CuMnI4 (space group I-4, tetragonal) | HSE06 | computed VBM–CBM gap 0.0 eV
erbium aluminium garnet (Er3Al5O12) (space group Ia-3d, cubic) | r2SCAN (remark: 4f levels left out) | computed VBM–CBM gap 5.3 eV
KNa5P2 (space group Immm, orthorhombic) | HSE06 | computed VBM–CBM gap 0.5 eV
Na6O(PO4)Cl (space group F-43m) | HSE06 | computed VBM–CBM gap 4.0 eV
CuMg14FeO16 (space group Pmmm, orthorhombic) | HSE06 | computed VBM–CBM gap 0.0 eV
ZrTi2Rh (space group P4/mmm, tetragonal) | r2SCAN | computed VBM–CBM gap 0.0 eV
CeYC2Br2 (space group Cm, monoclinic) | HSE06 | computed VBM–CBM gap 0.0 eV
Cu2As2Se5 (space group C2/m, monoclinic) | HSE06 | computed VBM–CBM gap 0.0 eV